According to PET-OMAD-S (machine-learned potential), the (110) surface of La5PtZn4 (P4/mmm) (7.8 Å film) (remark: doubtful: the cells may differ in a second way, such as a distortion that only some of them made, so their differences needn't come from the stated change) has a surface energy γ of 0.7 J/m^2.